DFT results

formula, functional, remark, distance to the nearest Mo atom (at the step's foot) [Å], Bader charge (at the step's foot) [e], magnitude of its Hirshfeld spin moment (at the step's foot) [μB]
lone Co adatom at a step of Mo(110) whose edge runs along a close-packed row, r2SCAN+rVV10, functionals disagree on its spin; the slab's magnetism may be an artefact, 2.41, -0.25, 1.99